DFT results

compound	symmetry	system	functional	result	experiment
TiSi	-	(100) film, about 11 Å thick, with Nb for the outermost Ti	DFT (PBEsol)	work function 3.86 eV	-
C14 HfAl2	P63/mmc	-	DFT (PBEsol)	near-Fermi-level density of states (DOS, window half-width ≈ 0.4 eV) 0.360 states/eV per atom	-
hexagonal barium disilicide (11-20) surface	#191	16.4 Å film	DFT (PBE)	work function 3.08 eV	-
TaWN2	Imm2	(100) surface, 5.8 Å film	DFT (r2SCAN)	near-Fermi-level density of states (DOS, window half-width ≈ 0.2 eV) 0.590 states/eV per atom	-
cubic aluminum nitride (110) surface	#216	6.2 Å film	DFT (PBEsol)	calculated energy band gap 2.48 eV	bulk AlN (zincblende, F-43m): band gap 5.4 eV (0 K)
trigonal O9 Ru1 Sr3 Ti1 Zr1	#156	-	optB88-vdW	magnetization M 0.13 μB per atom	-
orthorhombic Cu1 Mg6 Sb1	#38	magnesium-site cadmium (next to 2 Cu and 10 Mg), 8.33% Cd	DFT (PBEsol)	near-Fermi-level density of states (DOS, window half-width ≈ 0.4 eV) 0.344 states/eV per atom	-
tetragonal TlInSe2	I4/mcm	(101) surface, 10.4 Å film	DFT (PBEsol)	EA 3.62 eV	-
trigonal In3 S1 Se1 Te1 (11-20) surface	#156	8.3 Å film	DFT (PBEsol)	specific surface energy 0.30 J/m2	-
monoclinic C1 O6 Si2	#5	neutral carbon monovacancy, 36-atom cell, from the pure elements	PET-OMat-S (machine-learned potential)	defect formation enthalpy ΔH_f 9.58 eV	-
1T-TiSSe	#156	two-dimensional structure, 4 layers	DFT (r2SCAN)	work function 5.62 eV	-
trigonal Pt1 Se1 Te1 (11-20) surface	#164	7.8 Å film	optB86b-vdW	work function 5.11 eV	-